Task: estimate the DFT-HSE06 result for tetragonal TaRh3Zn2 [P4/mmm].
Answer: volume per atom 14 Å³ per atom

Q: What does DFT-r2SCAN give for monoclinic ordered In0.25Al0.5Ga0.25As0.25P0.75 [Pm]?
A: The lowest ω_opt(Γ) (< 0 if imaginary) is 66.39 cm-1.

Q: What does DFT-PBEsol give for orthorhombic ordered Hg0.25Mg0.75Te0.5Se0.5 [Amm2]?
A: The directionally averaged hole effective mass (harmonic mean) is 0.259 mₑ, the shear modulus (VRH average) is 13.12 GPa, the VRH Young's modulus is 35.68 GPa, the frequency of the highest optical mode at Γ in the computed cell is 290.7 cm-1, the E_mix (ref. HgMg3Te4 and HgMg3Se4, both Amm2) is 13.96 meV/atom and the ν (Hill average) is 0.359.

Task: estimate the DFT (LDA) result for hexagonal ZrNbGaC [P63mc].
Answer: calculated band gap 0.0 eV

Q: What does PET-OMat-S (machine-learned potential) give for tetragonal TaPt [P4/nmm] (-3% biaxial strain in the (100) plane)?
A: The lowest ω_opt(Γ) (< 0 if imaginary) is 105.3 cm-1.

Q: What does DFT (LDA) give for cubic ordered Sn0.375Ge0.625 [P-43m]?
A: The lowest ω_opt(Γ) (< 0 if imaginary) is 56.99 cm-1.

Task: estimate the SevenNet-l3i5 (machine-learned potential) result for monoclinic Pb2Ti3O8 [C2/m].
Answer: shear modulus (VRH average) 31.51 GPa, VRH Young's modulus 83.34 GPa, ν (Hill average) 0.322, v_L (polycrystal) 4.413 km/s, aggregate shear-wave velocity V_S 2.260 km/s and Debye temperature from elastic constants 311.2 K

Task: estimate the DFT-r2SCAN result for WNi2 [Immm] (+2% biaxial strain in the (001) plane, other dimensions held).
Answer: average nearest-neighbor distance ⟨d_NN⟩ 2.535 Å, shortest bond length from Ni to its first coordination sphere 2.535 Å and d_max from Ni to its first coordination shell 2.685 Å

Task: estimate the HSE06+D3 result for monoclinic ordered MgBr0.5I1.5 [Pm] (+3% uniaxial strain along [010], other dimensions held).
Answer: lowest ω_opt(Γ) (< 0 if imaginary) 59.89 cm-1

Task: estimate the DFT-PBEsol result for MgScIrNi [F-43m].
Answer: bulk modulus B 138 GPa

Task: estimate the DFT-r2SCAN result for inverse spinel Zn2SnO4 [Imma].
Answer: lowest ω_opt(Γ) (< 0 if imaginary) 77.02 cm-1, mean κ_lat (T = 300 K) 13.10 W/m-K and isotopically pure lattice thermal conductivity κ_pure at room temperature, averaged over x, y and z 13.36 W/m-K

Task: estimate the PET-OMat-S (machine-learned potential) result for SnSiGe2 [P3m1].
Answer: lowest ω_opt(Γ) (< 0 if imaginary) 32.85 cm-1

Q: What does DFT-r2SCAN give for Cs2Y2S3Te [P3m1] (-4.5% biaxial strain in the (0001) plane)?
A: The cell parameter a is 3.997 Å, the c is 17.00 Å, the mass per unit volume is 4.713 g cm⁻³, the average nearest-neighbor distance ⟨d_NN⟩ is 2.956 Å, the shortest bond length from Y to its first coordination sphere is 2.738 Å and the d_max from Y to its first coordination shell is 3.012 Å.

Q: What does DFT-HSE06 give for tetragonal Al2GeS [I-42d] (-0.5% biaxial strain in the (110) plane)?
A: The strain along the (110) plane normal is 0.293 %.

Q: What does DFT-PBEsol give for tetragonal Mg2NaAlTe4 [I-42m]?
A: The total (electronic + ionic) dielectric constant is 8.

Task: estimate the rVV10 result for Pb2GeO4 [P1] (on the lattice of SnPb2O4) (remark: without LO-TO splitting).
Answer: highest optical phonon frequency at Γ 610 cm-1

Q: What does DFT-HSE06 give for K2NaLiZn2S4 [C222]?
A: The calculated band gap is 3.2 eV.

Q: What does DFT-PBEsol give for rhombohedral NiCoO2 [R-3m] (+1.2% biaxial strain in the (0001) plane)?
A: The volume per atom is 9 Å³ per atom.

Task: estimate the DFT-PBEsol result for triclinic Pt3Se2S6 [P1].
Answer: formation energy from the elements -0.2 eV/atom

Task: estimate the DFT-HSE06 result for tetragonal ordered AuIn0.5Al0.5Te2 [I-4] (on the lattice of Ag2InAlTe4).
Answer: calculated direct band gap 0.469 eV

Q: What does DFT-PBEsol give for tetragonal MoNiAl2 [P4mm] (remark: doubtful: the cell is unstable against strain in DFT)?
A: The C11 is 271.4 GPa, the C12 is 75.52 GPa, the C13 is 106.2 GPa, the C33 is 227.0 GPa and the C44 is -68.87 GPa.

Q: What does DFT-PBEsol give for rhombohedral RbK4CuSb2 [R-3m]?
A: The lowest ω_opt(Γ) (< 0 if imaginary) is 37.81 cm-1.

Task: estimate the DFT-r2SCAN result for cubic PdBi2 [Pa-3].
Answer: formation energy from the elements -0.2 eV/atom

Task: estimate the DFT-PBEsol result for monoclinic BeZn4Se2Te3 [Cm] (at 1 GPa) (remark: without LO-TO splitting).
Answer: highest optical phonon frequency at Γ 492 cm-1